When the reaction RuO4 → RuO4* (between the inhibitors) at a full inhibitor layer of 1-hexyne (bound by BuCCH → C6H9* + ½ H2; 5.6 per nm²) on TiN(100) (clean surface) (1.78 nm² slab cell, gas phase at 10 Pa) is calculated with transition-state theory on rev-vdW-DF2//r2SCAN+rVV10 (remark: not checked against measurements; from a constrained structure, not a true saddle; its electronic state is in doubt; other bonds change too; the adsorbed precursor is ionized, so this holds only at about one per cell; the inhibitors move aside, over an unknown barrier; the top may be a constrained point on the way into the layer; with estimated vibrations), the log10 of net reaction events per site per second at 150 °C, disregarding competing reactions is 3.1, the log10 of net reaction events per site per second at 250 °C, disregarding competing reactions is 2.7 and the log10 of net reaction events per site per second at 350 °C, disregarding competing reactions is 2.4.
When the reaction C4H9S* + H* → BuSH at a full inhibitor layer of butanethiol (bound by BuSH + NH2* → C4H9S* + NH3; 3.8 per nm²) on aminated monoclinic HfO2(001), with 3.8 bridging NH2 and 3.8 bridging OH per nm² (1.06 nm² cell) is calculated with transition-state theory on optB88-vdW//r2SCAN+rVV10 (remark: r2SCAN+rVV10 missed its lab check on layers' densities and losses; a lower path may exist; the slab has a lower form), the log10 of net reaction events per site per second at 150 °C, disregarding competing reactions is 0.6, the log10 of net reaction events per site per second at 250 °C, disregarding competing reactions is 4.1, the log10 of net reaction events per site per second at 350 °C, disregarding competing reactions is 6.4 and the log10 of net reaction events per site per second at 450 °C, disregarding competing reactions is 7.8.